Computed values

formula & system & method & remark & jump distance [Å] & largest net atomic displacement in the glass network on barrier crossing [Å] & energy barrier for that single jump from its higher-energy side at coarser settings [eV] & single-hop migration barrier from the deeper site (coarser settings) [eV] \\
\hline
amorphous GeS2 & one HF molecule, at one cell's bottleneck, centred 2.37 Å from the nearest atom of the undisturbed glass, closest contact H to S 2.02 Å & r2SCAN+rVV10 & a learned potential made the glass & 3.8 & 0.3 & 0.18 & 0.27 \\
As₂Se₃ (amorphous) & one He atom, at one cell's bottleneck, centred 2.32 Å from the nearest atom of the undisturbed glass, closest contact He to As 2.68 Å & r2SCAN+rVV10 & a learned potential made the glass & 4.7 & 0.4 & 0.10 & 0.44 \\
MgSiO₃ (amorphous) & one N2 molecule, at one cell's bottleneck, centred 1.95 Å from the nearest atom of the undisturbed glass, closest contact N to O 2.28 Å & r2SCAN+rVV10 & a learned potential made the glass; bonds of the glass change; a lower path may be missing & 0.8 & 1.3 & 0.89 & 1.62 \\
amorphous CaMgSi2O6 & one He atom, at one cell's bottleneck, in a ring of 2 Mg, 3 Si and 5 O atoms, centred 1.86 Å from the nearest atom of the undisturbed glass, closest contact He to O 2.12 Å & r2SCAN+rVV10 & a learned potential made the glass & 5.2 & 0.2 & 0.87 & 0.96 \\